| Formula | Symmetry | System | observed | Method | Remark | Result |
|---|---|---|---|---|---|---|
| gas-phase dissociative electron attachment e⁻ + Nb(NtBu)(NEt2)2 → Nb(NtBu)(NEt2)⁻ + NEt2 | - | - | - | ωB97M-V//ωB97X-D3(BJ) | not checked against measurements; a ground state's spin is unsure; spin-contaminated | 0 K thermochemical limit for the reaction 3.15 eV |
| gaseous OsI | - | name: osmium monoiodide | - | B2GP-PLYP-D3(BJ)//ωB97X-D3(BJ) | not checked against measurements; includes a large, rough spin-orbit shift; not a one-electron transition, so may not be a spectrum's first strong band | IP_vert 8.13 eV |
| gaseous RuO3F2 | - | name: difluorotrioxoruthenium | - | ωB97X-D3(BJ) | - | zero-point energy correction 0.350 eV; ω_min (harmonic) 106 cm^-1; highest normal-mode frequency (harmonic) 1074 cm^-1 |
| the gas-phase reaction GeH3(vinyl) → GeH3 + vinyl | - | - | - | CCSD(T)//PBE0-D3(BJ) | not checked against measurements | DH_298 (bond dissociation enthalpy) 358.7 kJ mol⁻¹ |
| zinc-blende silicon carbide | - | - | formation enthalpy -65.3 kJ/mol (cubic, beta, 298.15 K) | optB88-vdW//rev-vdW-DF2 | not checked against measurements | formation energy per atom -0.25 eV atom⁻¹ |
| surface-hydroxylated α-Al2O3(0001) with bridge-bonded OH at an areal density of 15.3 nm⁻² | - | band of the rock of SiH3 bonded to O (the lower in wavenumber of 2 such; one mode per cell) at the reacting site after the step O-H* + SiH3(NSi2H6) → O-SiH3* + disilazane, simulation cell of 1.4 nm² | - | rev-vdW-DF2 | such values missed their lab check in r2SCAN+rVV10; the product may have lower forms | vibrational frequency in the harmonic approximation 731 cm^-1 |
| gaseous Al(hfac)I2 | - | 10 Pa in 100 Pa of N2, hfac: hexafluoroacetylacetonate | - | unimolecular rate theory on ωB97M-V//PBE0-D3(BJ) | this method missed its lab check on main-group rates | log10 of the upper-bound overall first-order rate of one-step unimolecular decomposition in s⁻¹ at 100 °C -20.9; log10 of the upper-bound overall first-order rate of one-step unimolecular decomposition in s⁻¹ at 200 °C -12.9; log10 of the upper-bound overall first-order rate of one-step unimolecular decomposition in s⁻¹ at 300 °C -7.8; log10 of the upper-bound overall first-order rate of one-step unimolecular decomposition in s⁻¹ at 400 °C -4.1; lower bound on decomposition temperature T_dec, defined by a total one-step unimolecular rate of 0.01 s⁻¹ 475 °C |
| gaseous Nb(SiH3)Cl4⁻ | - | doublet, anion of: tetrachloro(silyl)niobium | - | ωB97X-D3(BJ) | - | net atomic charge of niobium in the Hirshfeld scheme 0.47 e; Hirshfeld charge of the silyl group -0.26 e; least positive Hirshfeld partial charge among the chlorine atoms -0.34 e; Hirshfeld charge of the most positive chlorine atom -0.27 e; Hirshfeld spin population on the Nb atom 0.81; Hirshfeld ρ_spin(SiH₃) 0.02 |
| wurtzite AlN doped with In (16.7% of all cation sites), with the dopants restricted to alternating c-planes | - | no applied stress, Al40In8N48 supercell, polarization reversed uniformly by way of the layered hexagonal phase | - | r2SCAN+rVV10 | - | saddle-point volume per cation site 21.17 Å3; c/a ratio in the transition-state geometry 1.286; theoretical energy band gap (at the transition state) 2.76 eV |
| amorphous indium-gallium oxide (1:5 In:Ga) | - | Ga atom (bonded to 5 O; 3.97 Å from the defect) at an O vacancy holding one H (charge -1; as H on metal; the missing O was bonded to 3 Ga; nearest metals Ga at 1.6 Å, In at 1.8 Å, Ga at 2.1 Å, Ga at 3.1 Å and Ga at 3.4 Å) | - | LAK on r2SCAN geometries | such values missed their lab check; a learned potential made the glass; metals trap two of the electrons, and in HSE06 such forms are almost never as stable as charge +1 | ⁷¹Ga quadrupole coupling C_Q (eQV_zz/h) 18.2 MHz |
| amorphous WO3 with 4.1 × 10¹⁴ OH/cm² (model of W native oxide) | - | reaction O-H* + MoCl5 → O-MoCl4* + HCl at a full inhibitor layer of butylphosphonic acid (bound by BuPO3H2 + OH* → PC4H10O3* + H2O; 1.4 per nm²), less one molecule per cell,, 1.46 nm² surface unit cell, gas-phase pressure of 10 Pa | - | transition-state theory on rev-vdW-DF2//r2SCAN+rVV10 | not checked against measurements; one patch of a glass that a learned potential made; with estimated vibrations | log10 of the rate constant from the adsorbed state in s⁻¹ at 400 °C 8.6 |
| Pd-Al compound PdAl | P2_13 | Pd_Al | - | PBEsol + defect scattering theory | not checked against measurements | residual resistivity per atomic percent in the dilute limit 43.7 μΩ cm per at.% |
| (0001) surface of β-Si3N4 with 6.0 NH2 nm⁻² and 6.0 NH nm⁻² | - | etch step (*N)2SiF2 + H(g) → (*N)SiF2• + *NH (H• breaking the Si-N back bond, from the N side; once the site has reacted with 1 HF; the site also has a dative bond to *NH2), cell area 1.50 nm² | - | rev-vdW-DF2//r2SCAN+rVV10 | r2SCAN+rVV10 missed its lab check on barriers; semilocal DFT tends to lower or remove radicals' barriers | intrinsic activation energy (relative to the adsorbed reactant) 0.35 eV; transition-state energy vs. reactants at infinite separation 0.25 eV; max_(i<j) (Ej − Ei) along the reaction path 0.35 eV |
| Li adatom on free-standing O-doped 1H-WSe2 monolayer (one upper-face Se replaced by O) | - | - | - | RPBE on r2SCAN+rVV10 geometries | the same calculation in r2SCAN+rVV10 missed its lab check | E_sheet + E_free atom − E_sheet+atom at the most stable site 1.16 eV; saddle-point energy for permeation relative to the free atom 2.73 eV; ΔE_min (ref. adatom on pristine sheet) -0.47 eV; energy difference between the penetration transition state and an adatom on the pristine sheet, positive if the transition state is higher 3.42 eV |
| Ni(CH2CCH2) adsorbed on Ni-terminated δ-Ni2Si(100) (axes b < a < c) | - | - | - | rev-vdW-DF2 | - | longest carbon-carbon bond length in the adsorbate 1.41 Å |
| Ru(0001) with one hcp-bound O atom per four top-layer Ru atoms (2×2 periodicity) | - | surface Ru atom (bonded to H and 9 Ru; 1.2 Å below the adsorbate-free surface's top heavy atom) beside adsorbed atomic H, 0.99 nm⁻² coverage | - | r2SCAN+rVV10 | - | Ru–H bond length 1.87 Å; shortest Ru–Ru bond length 2.56 Å; longest Ru–Ru bond length 2.74 Å |
| amorphous SiO2 with 4.1 OH per nm² | - | reaction O-H* + InMe3 → O-InMe2* + CH4 (InMe3 = trimethylindium), 1.45 nm² cell, gas at 10 Pa | - | transition-state theory on HSE06-D3(BJ)//r2SCAN+rVV10 | r2SCAN+rVV10 missed its lab check on sticking probabilities; one patch of a glass that a learned potential made; the slab has a lower form | Arrhenius activation energy at 250 °C, relative to the adsorbed state 0.11 eV; log10 of the rate constant from the adsorbed state in s⁻¹ at 250 °C 11.6; log10 of the rate constant of the reverse reaction in s⁻¹ at 250 °C -2.3; decadic logarithm of the reaction probability per incident molecule at 250 °C -0.2 |
| free-standing (100) film of 5 cation layers cut from body-centred tetragonal (P42/mnm) ZnO | - | pristine surface, indexed using lattice parameters 5.5, 5.5 and 3.3 Å | - | PBEsol on r2SCAN+rVV10 geometries | not checked against measurements | surface formation energy (mean of both faces) 0.67 J m⁻²; ΔE vs. bulk WZ (P63mc) 212.3 meV per cation; energy of the crystal that it was cut from relative to the bulk wurtzite (P63mc) phase 61.9 meV per cation; vacuum-level difference ΔE_vac between the two sides (absolute value) 0.00 eV |
| low-density amorphous InGaZnO4 (4.75 g/cm³) | - | O atom (bonded to 1 In, 1 Ga and 1 Zn; 3.61 Å from the defect) at interstitial H (charge -1; as a hydroxyl; nearest metals Ga at 2.4 Å, Zn at 2.5 Å, In at 2.5 Å, Zn at 3.0 Å and In at 3.0 Å) | - | DFT-r2SCAN | not checked against measurements; a learned potential made the glass; it may ionize in a larger cell; metals trap two of the electrons, and in HSE06 such forms are almost never as stable as charge +1; without the cell's charged background, about 0.2 eV higher per unit of positive charge; with the core hole its sign may differ | O 1s binding energy shift in the initial-state approximation, relative to the O mean in the pristine film 0.04 eV; O 1s binding energy shift in the initial-state approximation, relative to the same atom without the defect -0.03 eV |
| pair of neutral Ar and Br atoms in vacuum | - | lowest of the calculated electronic states | - | scalar-relativistic r2SCAN | - | E(next) − E(lowest) for the electron configurations found at R = 0.2 Å 0.81 eV; E(next) − E(lowest) for the electron configurations found at R = 0.25 Å 0.46 eV; E(next) − E(lowest) for the electron configurations found at R = 0.4 Å 0.26 eV; E(next) − E(lowest) for the electron configurations found at R = 0.45 Å 0.04 eV; E(next) − E(lowest) for the electron configurations found at R = 0.5 Å 0.34 eV; E(next) − E(lowest) for the electron configurations found at R = 0.7 Å 0.92 eV |
| CH3C(CH2)NH2(ads) → CH3C(CH2)NH(ads) + H(ads) on Si-terminated NiSi2(111) | - | - | - | harmonic transition-state theory on optB88-vdW//rev-vdW-DF2 | the same calculation in rev-vdW-DF2 missed its lab check on barriers | log10 of the forward rate coefficient in s⁻¹ at 200 °C 7.8; log10 of the forward rate coefficient in s⁻¹ at 300 °C 8.6; log10 of the forward rate coefficient in s⁻¹ at 400 °C 9.2; log10 of the reverse rate constant in s⁻¹ at 300 °C, per site at unit coverages 5.1; log10 of the reactive sticking probability at 300 °C 0.0 |
| polar orthorhombic (Pca21) ZrO2 with Y on 6.25% of the cation sites and compensating vacancies on 1.56% of the O sites, with the dopants filling adjacent cation planes in turn, normal to the polar phase's c axis | - | stress-free, Zr30Y2O63 cell | - | r2SCAN+rVV10 | - | volume per cation site 34.23 Å3; average polar distortion amplitude per anion, measured from the fluorite positions 0.242 Å |
| Mg grown pseudomorphically on the clean TiC(100) surface | - | 2 ML | - | r2SCAN+rVV10 | - | work function, φ 3.67 eV; shortest distance between the first layer and substrate C atoms 2.19 Å; layer-resolved Hirshfeld spin moment per atom of the top layer, absolute value 0.00 μ_B |
| non-polar orthorhombic (Pbcn) HfO2 with Sc on 12.5% of the cation sites and F on 6.25% of the anion sites | - | stress-free, one quasi-random Hf28Sc4O60F4 cell | - | HSE06 on r2SCAN+rVV10 geometries | not checked against measurements | theoretical energy band gap (counting any defect levels) 6.51 eV |